When Bi2 F10 K2 Tl1 [P2₁/c, monoclinic] is calculated with r²SCAN, the density ρ is 5.88 g/cm³, the decomposition energy (negative if stable) is 28 meV atom⁻¹ and the E_coh is 3.76 eV per atom.
When CoPN2 [Fdd2] is calculated with r²SCAN, the density ρ is 5.17 g/cm³, the decomposition energy (negative if stable) is 127 meV atom⁻¹ and the E_coh is 4.61 eV per atom.